Simulation summary

Q: What does DFT-HSE06 give for SnGe<sub>4</sub>C (Cm) (-1.5% strain along the [001] axis, no transverse cell relaxation)?
A: The calculated electronic band gap is 0.00 eV.

Q: What does PBEsol+DMFT give for Ru<sub>2</sub>O<sub>3</sub> (C2/m)?
A: The calculated electronic band gap is 0.00 eV.

Task: estimate the DFT-HSE06 result for rock-salt InSb (Fm-3m) (at 1 GPa).
Answer: calculated electronic band gap 0.00 eV
In experiments on InSb (sphalerite, F-43m) at ambient pressure, the band gap is 0.18 eV (at Γ).

Task: estimate the HISS result for Co2SiGe (P21) (on the lattice of Ru2SiGe).
Answer: calculated electronic band gap 0.00 eV

Task: estimate the HSE06+D3 result for Sn<sub>3</sub>SiS<sub>4</sub>Se<sub>4</sub> (P2/m).
Answer: calculated electronic band gap 1.44 eV

Q: What does rVV10 give for C<sub>2</sub>N<sub>4</sub>O<sub>4</sub>Se<sub>3</sub> (C2/c)?
A: The calculated electronic band gap is 0.88 eV.

Task: estimate the PBEsol+SOC result for WCl3 (Pm-3m) (remark: doubtful: a missing or small moment may come from starting with too little spin, or none).
Answer: calculated electronic band gap 0.00 eV

Task: estimate the MS0 result for MgPbSe<sub>2</sub> (C2/m).
Answer: calculated electronic band gap 0.92 eV